Simulation summary

Compound, Space group, measured, Theory, Result
HfZr2Pd2, P4/mbm, -, DFT-r2SCAN, width of the energy range where the principal components of Re ε differ in sign 0.00 eV; average interband dielectric loss factor ε″ over the 800–2500 nm band 53
U2Mn2C3, C2/m, -, DFT-r2SCAN, width of the energy range where the principal components of Re ε differ in sign 0.00 eV; average interband dielectric loss factor ε″ over the 800–2500 nm band 50
CrPt2, I4/mmm, -, DFT-r2SCAN, nearest-neighbour bond length d(Cr–Pt) 2.67 Å
Mn5SnO12, C2/m, -, r²SCAN+U+rVV10, energy above the hull (EAH) 140 meV/atom; density 4.98 g/cc; ΔHf (incl. SOC) -1.734 eV atom⁻¹
Ti4CuSnN2, P-6m2, -, DFT-r2SCAN, atomic volume 13.3 Å³/atom
BaMgAgGa2, Imm2, -, DFT-r2SCAN, DOS at EF 0.50 per eV per atom
C12H32S2Si4, P-1, -, r²SCAN+rVV10, average Bader volume per Si atom 8.8 Å^3; average Bader volume per C atom 13.7 Å^3; average Bader volume per H atom 7.2 Å^3; average Bader volume per S atom 25.5 Å^3
Sc4GeCl6, Pbam, -, r²SCAN+rVV10, Sc 3d orbital occupancy per atom 1.7; mean energy of the filled scandium 3d states measured from the Fermi level -3.26 eV; Ge 4s orbital occupancy per atom 1.4; mean energy of the filled germanium 4s states measured from the Fermi level -9.18 eV; Ge 4p orbital occupancy per atom 3.4; mean energy of the filled germanium 4p states measured from the Fermi level -2.50 eV
SrPd2Ag2Al, Cmmm, -, DFT-r2SCAN, average Bader volume per Sr atom 18.3 Å^3; average Bader volume per Pd atom 23.5 Å^3; average Bader volume per Ag atom 20.4 Å^3; average Bader volume per Al atom 10.6 Å^3
Ni(N2H4)3(NO3)2, P-3c1, -, DFT-HSE06, calculated band gap Eg 4.39 eV
milotaite (PdSbSe), -, "PdSbSe (phase not stated): band gap 0 eV (a metal, no gap)", DFT-HSE06, calculated Eg (with SOC) 0.00 eV
La12MgNi6, Im-3, -, DFT-r2SCAN, reflectivity at 450 nm 52 %; reflectivity at 550 nm 59 %; reflectivity at 633 nm 60 %; reflectivity at 650 nm 61 %
BaSm2Te4, Pnma, -, r²SCAN+rVV10 shifted to the HSE06 gap, refractive index along the a axis at 589 nm 3.18; b-axis refractive index at 589 nm 3.39; real part of the refractive index for E ∥ c at 589 nm 3.28
Mg5Au, Cmmm, -, DFT-r2SCAN, Au 5d orbital occupancy per atom 9.8; mean energy of the filled gold 5d states measured from the Fermi level -5.10 eV
MgPdPt, Pm, -, DFT-r2SCAN, atomic volume 15.3 Å³/atom
LaNi3In6, Pmmn, -, DFT-r2SCAN, ΔHf -0.37 eV atom⁻¹